Simulation summary

1. HfSrC3N6 in R3, rhombohedral, lanthanum-on-strontium substitution (La_Sr), substitution level 1/4: PBEsol substitution energy 0.95 eV
2. HfZrTiN3 in P3m1, C substituting for N (next to 3 Hf and 3 Zr), 1 in 12: MACE-MPA-0 (machine-learned potential) substitution energy 1.32 eV
3. Al6TaTi in Cmmm, orthorhombic, magnesium-on-titanium substitution (Mg_Ti), substitution level 1/4: PET-MAD-S 1.6 (machine-learned potential) substitution energy 2.37 eV
4. BeCd5S3Se3 in P3m1, trigonal, chlorine-on-sulfur substitution (Cl_S) (site 1 of 3), substitution level 1/12: MACE-MPA-0 (machine-learned potential) substitution energy -0.20 eV